DFT results

TM gives a Br dopant on a Te site (Br_Te) (site 6 of 7) in Mo3VSeTe7 in P3m1 (1/21 substitution) (remark: doubtful: it includes the strain energy of another functional's geometry) a substitutional energy of -0.56 eV.
r²SCAN gives a Cd dopant on a Ga site (Cd_Ga) (site 1 of 3) in ordered Ga0.5Al0.5As in P3m1 (1/12 substitution) a substitutional energy of 1.27 eV.
AM05 predicts that a Sb dopant on a W site (Sb_W) in NbW3CN3 in P-6m2 (1/9 substitution) (remark: doubtful: it includes the strain energy of another functional's geometry) has a substitutional energy of 4.83 eV.
PBEsol+D3(BJ)-ATM predicts that Lu substituting for U in UPt2Si2 in Fmmm (1 in 6) (remark: doubtful: it includes the strain energy of another functional's geometry) has a substitutional energy of -1.58 eV.